Computed values

- rhombohedral Be2CdZn2Te5 [R3m]: HSE06 hybrid DFT conduction-band effective mass 0.15 m_0
- trigonal SrSc2TiO6 [P-3m1]: GGA-PBEsol conduction-band effective mass 2.11 m_0
- Sn2TeSe4S2 [C2]: HSE06+D3(BJ) conduction-band effective mass 0.40 m_0
- RbKSeS [P3m1]: SCAN conduction-band effective mass 0.39 m_0
- monoclinic ordered In0.6Ga0.2Al0.2P [Cm]: GGA-PBEsol conduction-band effective mass 0.09 m_0
- monoclinic B3PAsSb [Cm]: optPBE-vdW conduction-band effective mass 0.31 m_0
- trigonal Sn6SSeTe4 [P3m1]: HLE17 conduction-band effective mass 0.20 m_0
- Mg2CdTeO6 [R3]: r2SCAN-L conduction-band effective mass 0.35 m_0
- CsGeSbI6 [P312]: mTASK (remark: doubtful) conduction-band effective mass 3.28 m_0
- hexagonal LuAlCO [P63mc]: r2SCAN meta-GGA conduction-band effective mass 0.44 m_0
- KBiF6 [P312]: MVS conduction-band effective mass 1.86 m_0
- Mg5Se4Te [R3m]: GGA-PBEsol conduction-band effective mass 0.18 m_0
- tetragonal AgCuZnTiSe4 [I-4]: r2SCAN meta-GGA conduction-band effective mass 0.80 m_0
- hexagonal TiSiO4 [P63mc]: PBEsol+U conduction-band effective mass 3.25 m_0
- rhombohedral ordered In0.125Ga0.625Al0.25P [R3m]: r2SCAN meta-GGA conduction-band effective mass 0.33 m_0
- cubic Fr2MoAgBr6 [Fm-3m]: GGA-PBEsol conduction-band effective mass 0.35 m_0
- cubic LaPdP [F-43m]: rSCAN conduction-band effective mass 0.52 m_0
- Mg3Al2O6 [R3m]: AK13 conduction-band effective mass 0.47 m_0
- rhombohedral Li4NBr [R-3m]: GGA-PBEsol conduction-band effective mass 0.39 m_0
- monoclinic Cu2CdSiTe3Se [Cm]: r2SCAN+rVV10 (remark: doubtful) conduction-band effective mass 0.10 m_0
- monoclinic ordered Mg0.25Zn0.75GeO3 [C2]: r2SCAN meta-GGA conduction-band effective mass 0.31 m_0
- monoclinic ordered Li2Te0.5Se0.5S2 [C2/m]: r2SCAN meta-GGA conduction-band effective mass 0.39 m_0
- CsZnI3 [Cmc21]: MS-B86bl conduction-band effective mass 0.42 m_0
- trigonal Hf2Sn3S4Se6 [P3m1]: rVV10 conduction-band effective mass 0.55 m_0